r2SCAN with a full core hole gives an O atom (neighbours Ga at 1.88 Å (which has 4 O), Ga at 2.03 Å (5 O), In at 2.22 Å (5 O), In at 2.27 Å (5 O)) in a-InGaZnO₄ at a low density of 4.75 g/cm³ (quenched sample no. 3, free of defects, convolved with a 1 eV broadening function, energies calibrated on the observed peak of ZnO) (remark: not checked against measurements; a learned potential made the glass) a σ_peak (O K-edge absorption, 1st of 5 peaks) of 0.96 Mb, an O K-edge XAS intensity at the top of peak 2 of 5 (as a cross section) of 0.94 Mb, an O K-edge XAS peak height (absolute cross section, 3rd of 5 peaks) of 0.79 Mb, a photoabsorption cross-section σ at O K-edge peak 4 of 5 of 0.69 Mb and a photoabsorption cross-section σ at O K-edge peak 5 of 5 of 0.45 Mb.